Q: What does r²SCAN give for an O atom (bonded to 2 In and 2 Zn; 3.42 Å from the defect) at an O vacancy holding two H (charge 0; as two H on metals; the missing O was bonded to 3 In and 1 Zn; nearest metals In at 2.0 Å, Zn at 2.1 Å, In at 2.2 Å, In at 2.3 Å and Zn at 3.6 Å) in non-crystalline In–Ga–Zn oxide with [In]:[Ga]:[Zn] = 2:1:2 (remark: such values missed their lab check; a learned potential made the glass)?
A: The quadrupole coupling C_Q of ¹⁷O is 2.29 MHz and the field-gradient asymmetry η is 0.71.